Computed values

BEEF-vdW gives gold substituting for silver (site 1 of 2) in tetragonal Ag₂CuAsS₄ [No. 82] (1 of 8 replaced) (remark: doubtful: it includes the strain energy of another functional's geometry) an energy of substitution of 0.62 eV.

PBEsol predicts that Pb substituting for Sn in Pd2CuSn [P4/mmm] (12.5% Pb) has a DOS near EF (about ±0.4 eV) of 0.412 states/eV per atom.

HSE06 gives rhombohedral Cd₆HgTe₇ [No. 160] a lattice constant a of 4.642 Å and a unit-cell edge length c of 79.56 Å.

PET-OMAD-S (machine-learned potential) gives tantalum substituting for magnesium in AlB2-type MgB₂ [No. 191] (1 of 18 replaced) an energy of substitution of -1.99 eV.

vdW-DF-cx gives carbon substituting for selenium in stannite-type Cu₂ZnSnSe₄ (1 of 16 replaced) (remark: doubtful: it includes the strain energy of another functional's geometry) an energy of substitution of 3.61 eV.

r²SCAN predicts that Ge substituting for Sb in LiCa3SbO6 [R-3c] (1 in 4) has a M_tot per cell of 1 μB and a largest local spin magnetic moment μ_spin of 0.114 μB.

SevenNet-l3i5+D3(BJ) (machine-learned potential) predicts that a neutral titanium-on-strontium antisite defect in monoclinic Sr₂ZrTiO₆ [No. 12] (30-atom host supercell, chemical potentials taken from the elemental phases) has an E_f of 3.26 eV.

r²SCAN gives platinum substituting for cadmium in stannite-type Cu₂CdSnS₄ (1 of 4 replaced) a lattice constant a of 5.566 Å, a unit-cell edge length c of 10.78 Å, an average of the 4 shortest interatomic distances from the doping site of 2.364 Å and an atomic volume change ΔΩ/Ω0 of -1.539 %.

r²SCAN predicts that the (10-10) surface of Y3NiGa3Sn2 [P-62m] (12.4 Å film) has an average nearest-neighbour interatomic distance of 2.713 Å, a film thickness (nucleus to nucleus) of 10.66 Å and a minimum interatomic distance of 2.553 Å.

r²SCAN predicts that copper substituting for platinum in Cr3Si-type Nb₃Pt (1 of 8 replaced) has a lattice constant a of 5.164 Å, an average of the 12 shortest interatomic distances from the doping site of 2.850 Å and an atomic volume change ΔΩ/Ω0 of -0.440 %.

WC predicts that La5Bi4Sb [Immm] has a DOS near EF (about ±0.4 eV) of 0.216 states/eV per atom.

PBEsol gives tetragonal Y₄Sc₃ [No. 139] (remark: without LO-TO splitting) a highest optical phonon frequency at Γ of 185 cm^-1.

r2SCAN+SOC predicts that a neutral Y vacancy (next to 6 S) in Y3SeS2 [P-3m1] (24-atom cell, from the pure elements) (remark: doubtful: it includes the strain energy of another functional's geometry) has an E_f of 1.09 eV.

r²SCAN predicts that a neutral bismuth-site vacancy in tetragonal La₃Sn₄Bi [No. 140] (32 atoms/cell) has a DOS near EF (about ±0.4 eV) of 0.559 states/eV per atom.

PBEsol predicts that CaY2Te3 [Immm] has a DOS near EF (about ±0.2 eV) of 0.448 states/eV per atom.

r2SCAN+D3(BJ) predicts that a neutral copper-site vacancy in monoclinic YPd₈Cu₄ [No. 12] (26 atoms/cell) has a DOS near EF (about ±0.4 eV) of 0.820 states/eV per atom.

r²SCAN gives monoclinic Co₃Cu₂NiAl₆ [No. 6] a volume per atom of 11.8 Å³/atom.

r²SCAN gives rhombohedral CsCaI₃ [No. 167] an electron band mass of 0.70 m_0.

mBEEF predicts that tetragonal CoIrIn₄ [No. 97] has a volume per atom of 20.0 Å³/atom.

HSE06 gives monoclinic NaPSe₃(110) [No. 12] (12.0 Å slab) an electron affinity χ of 3.85 eV.

PBEsol predicts that monoclinic HgAlGaSe₂ [No. 12] has a ΔEf of -0.45 eV per atom.

r2SCAN+SOC predicts that a neutral titanium-site vacancy (site 3 of 5) in trigonal WTi₅C₄Si₂ [No. 156] (48-atom host supercell, chemical potentials taken from the elemental phases) (remark: doubtful: it includes the strain energy of another functional's geometry) has an E_f of 5.69 eV.

SOGGA predicts that tetragonal Nb₈Au [No. 139] has a DOS near EF (about ±0.2 eV) of 0.889 states/eV per atom.

HSE12s gives zinc substituting for palladium (next to 12 Pd) in tetragonal CoPd₃ [No. 123] (1 of 24 replaced) (remark: doubtful) a M_tot per cell of 24.62 μB.

r2SCAN+SOC gives a neutral palladium-site vacancy in tetragonal Mg₂Pd [No. 141] (Mg-rich case, periodic cell with 48 atoms) (remark: doubtful: it includes the strain energy of another functional's geometry) an E_f of 0.36 eV.

DD-r2SCANH predicts that Co substituting for W in wolframite-type MgWO4 [P2/c] (12.5% Co) has a calculated widest gap in the density of states around EF of 3.840 eV, a calculated energy gap between occupied and unoccupied states of 3.840 eV, a M_tot per cell of 3 μB and a largest local spin magnetic moment μ_spin of 1.068 μB. As measured, undoped MgWO4 (wolframite, P2/c) has a band gap of 4.06 eV (direct, optical absorption).

optB86b-vdW predicts that MgRuCoGe [F-43m] has a calculated band gap Eg of 0.00 eV.

PBEsol predicts that orthorhombic AgCu₆(110) [No. 71] (6.3 Å slab) has a DOS near EF (about ±0.2 eV) of 0.339 states/eV per atom.

HSE12 predicts that orthorhombic Si₂N₂O [No. 36] has a calculated widest gap in the density of states around EF of 7.065 eV and a calculated energy gap between occupied and unoccupied states of 7.065 eV.

HSE06 predicts that monoclinic CsSnF₂Br(010) [No. 8] (3.6 Å slab) has an electron affinity χ of 2.12 eV.

LDA predicts that orthorhombic In₇Sn₅ [No. 25] has a DOS near EF (about ±0.4 eV) of 0.462 states/eV per atom.

PET-OMAD-S (machine-learned potential) predicts that orthorhombic Ag₃AsS₄ [No. 31] has a ΔEf of -0.08 eV per atom.